- Hf3TiN4 in P4/mmm: WC density of states within about 0.2 eV of the Fermi energy 0.360 states/eV per atom
- RbTcF6 in Fm-3m, (110) biaxial strain, ε∥ = +3%, ε⊥ = 0: r2SCAN meta-GGA (remark: doubtful: the average over energy may be far from the value at the Fermi level itself, and can even change the other way) density of states within about 0.2 eV of the Fermi energy 2.086 states/eV per atom